Simulation summary

Within HSE06 hybrid DFT, a neutral Ag self-interstitial (Agᵢ) in LaAg₈Zn₄ [C2/m, no. 12] (periodic cell with 26 atoms) is found to have a DOS within ~0.4 eV of E_F of 0.311 states/eV per atom.
Within r2SCAN meta-GGA, a neutral Ag-on-Pd antisite (Ag_Pd) in SrPdAg₄ [F4̄3m, no. 216] (periodic cell with 24 atoms) is found to have a DOS within ~0.4 eV of E_F of 0.283 states/eV per atom.
Ti₆Ni₇Al₁₆ [Fm3̄m, no. 225] was studied in AM05, where its DOS within ~0.4 eV of E_F equals 0.441 states/eV per atom.
Within HSE06 hybrid DFT, Si₈CGe₇ [Pm, no. 6] is found to have a DOS within ~0.4 eV of E_F of 0.037 states/eV per atom.
Within DFT (PBEsol), a substitutional Al impurity at the Ga site (Al_Ga) (site 1 of 2) in Ti₈Ga₄CN₃ [P3̄m1, no. 164] (dopant: Al, 8.33%) is found to have a DOS within ~0.4 eV of E_F of 0.423 states/eV per atom.
The neutral Sn vacancy (V_Sn) (site 2 of 3) in SrNb₆Sn₆ [P6/mmm, no. 191] (periodic cell with 26 atoms) was studied in DFT (PBEsol), where its DOS within ~0.4 eV of E_F equals 0.691 states/eV per atom.
Within r2SCAN+SOC, ZrPdIn2 [P4/mmm] is found to have a DOS within ~0.4 eV of E_F of 0.418 states/eV per atom.
Within BEEF-vdW, La3NiSn [P63/mmc] is found to have a DOS within ~0.4 eV of E_F of 1.171 states/eV per atom.
A neutral Se-on-Rh antisite in LaRh6Se8 [R-3] (30-atom cell) was studied in HSE06 hybrid DFT, where its DOS within ~0.4 eV of E_F equals 0.224 states/eV per atom.
A substitutional Ba impurity at the La site (Ba_La) (16-fold site) in La₂Pd₅Zn₂ [P4/mmm, no. 123] (substitution level 1/8) was studied in r2SCAN meta-GGA, where its DOS within ~0.4 eV of E_F equals 0.395 states/eV per atom.
Within HSE06 hybrid DFT, a substitutional Sc impurity at the Y site (Sc_Y) (next to 1 Ni and 6 Pt) in Y₃Pt₂Ni [P2₁/m, no. 11] (substitution level 1/12) is found to have a DOS within ~0.4 eV of E_F of 0.513 states/eV per atom.
Within r2SCAN+SOC, Ti substituting for Zr in Zr2PdSb3 [P-4m2] (25% Ti) is found to have a DOS within ~0.4 eV of E_F of 0.533 states/eV per atom.